Simulation summary

Sc3NiAl3Sn2 (P-62m)
functional: r2SCAN
principal EFG component V_zz at the Sc site: 0.27 ×10²¹ V/m²
EFG asymmetry parameter η at the Sc site: 0.89
absolute value of eQV_zz/h at the scandium nucleus: 1.44 MHz
frequency of the uppermost Sc NQR line: 0.283 MHz
principal EFG component V_zz at the Ni site: 0.20 ×10²¹ V/m²
EFG asymmetry parameter η at the Ni site: 0.00

YZrIn2 (No. 65)
functional: r2SCAN
principal EFG component V_zz at the Y site: -3.57 ×10²¹ V/m²
EFG asymmetry parameter η at the Y site: 0.63
principal EFG component V_zz at the Zr site: -4.71 ×10²¹ V/m²
EFG asymmetry parameter η at the Zr site: 0.55
absolute value of eQV_zz/h at the zirconium nucleus: 20.0 MHz
frequency of the uppermost Zr NQR line: 5.71 MHz

Mn2CoPd (P4/mmm)
functional: r2SCAN
principal EFG component V_zz at the Mn site: 0.17 ×10²¹ V/m²
EFG asymmetry parameter η at the Mn site: 0.00
absolute value of eQV_zz/h at the manganese nucleus: 1.37 MHz
frequency of the uppermost Mn NQR line: 0.412 MHz
principal EFG component V_zz at the Co site: 2.22 ×10²¹ V/m²
EFG asymmetry parameter η at the Co site: 0.00

La2In8Sn (No. 123)
functional: r2SCAN
principal EFG component V_zz at the La site: 2.92 ×10²¹ V/m²
EFG asymmetry parameter η at the La site: 0.00
absolute value of eQV_zz/h at the lanthanum nucleus: 14.6 MHz
frequency of the uppermost La NQR line: 3.12 MHz
principal EFG component V_zz at the Sn site: 10.1 ×10²¹ V/m²
EFG asymmetry parameter η at the Sn site: 0.00

Ba2SrZn (No. 99)
functional: r2SCAN
principal EFG component V_zz at the Sr site: 1.70 ×10²¹ V/m²
EFG asymmetry parameter η at the Sr site: 0.00
absolute value of eQV_zz/h at the strontium nucleus: 12.5 MHz
frequency of the uppermost Sr NQR line: 2.08 MHz
principal EFG component V_zz at the Zn site: 1.24 ×10²¹ V/m²
EFG asymmetry parameter η at the Zn site: 0.00

Cs2K2TiO4 (I-42m)
functional: r2SCAN+rVV10
principal EFG component V_zz at the Cs site: 8.54 ×10²¹ V/m²
EFG asymmetry parameter η at the Cs site: 0.20
absolute value of eQV_zz/h at the cesium nucleus: 0.708 MHz
frequency of the uppermost Cs NQR line: 0.151 MHz
principal EFG component V_zz at the K site: -6.97 ×10²¹ V/m²
EFG asymmetry parameter η at the K site: 0.15

La2Ru2In (No. 71)
functional: r2SCAN
principal EFG component V_zz at the La site: -8.14 ×10²¹ V/m²
EFG asymmetry parameter η at the La site: 0.69
absolute value of eQV_zz/h at the lanthanum nucleus: 40.6 MHz
frequency of the uppermost La NQR line: 8.25 MHz
principal EFG component V_zz at the Ru site: -0.99 ×10²¹ V/m²
EFG asymmetry parameter η at the Ru site: 0.36

Zn2Ti3O8 (No. 12)
functional: r2SCAN
principal EFG component V_zz at the Zn site: 3.75 ×10²¹ V/m²
EFG asymmetry parameter η at the Zn site: 0.19
absolute value of eQV_zz/h at the zinc nucleus: 11.0 MHz
frequency of the uppermost Zn NQR line: 3.29 MHz

Y3Ga2Sn2 (No. 71)
functional: r2SCAN
principal EFG component V_zz at the Ga site: 3.71 ×10²¹ V/m²
EFG asymmetry parameter η at the Ga site: 0.42
absolute value of eQV_zz/h at the gallium nucleus: 15.3 MHz
frequency of the uppermost Ga NQR line: 7.88 MHz
principal EFG component V_zz at the Sn site: -9.97 ×10²¹ V/m²
EFG asymmetry parameter η at the Sn site: 0.29

Nb12Sn3Bi (No. 47)
functional: r2SCAN
principal EFG component V_zz at the Bi site: -3.54 ×10²¹ V/m²
EFG asymmetry parameter η at the Bi site: 0.90
absolute value of eQV_zz/h at the bismuth nucleus: 36.1 MHz
frequency of the uppermost Bi NQR line: 5.60 MHz

LiPaTa2O8 (No. 12)
functional: r2SCAN
principal EFG component V_zz at the Li site: -0.102 ×10²¹ V/m²
EFG asymmetry parameter η at the Li site: 0.32
absolute value of eQV_zz/h at the lithium nucleus: 0.098 MHz
frequency of the uppermost Li NQR line: 0.050 MHz
principal EFG component V_zz at the Pa site: -24.1 ×10²¹ V/m²
EFG asymmetry parameter η at the Pa site: 0.73

Y3Ni8Rh (No. 166)
functional: r2SCAN
principal EFG component V_zz at the Rh site: -10.6 ×10²¹ V/m²
EFG asymmetry parameter η at the Rh site: 0.00